compound, symmetry, case, functional, result
Ba8Pt3Pd2, C2/m, "(110) surface, 15.3 Å film", DFT (PBEsol), surface energy 0.5 J/m²
zinc blende GaP, -, "vanadium at the gallium position, 1/27 substitution", DFT (r2SCAN), substitution energy 0.6 eV
cubic perovskite SrFeO3, -, -, PBEsol+DMFT, largest lasting moment of a d shell in the paramagnet 3.700 μB; largest instantaneous moment of a d shell 3.868 μB
rhombohedral HgZn4S2Te3, R3m, "neutral tellurium antisite on the mercury site, 40-atom cell, chemical potentials of the pure elements", DFT (r2SCAN), defect formation energy 2.0 eV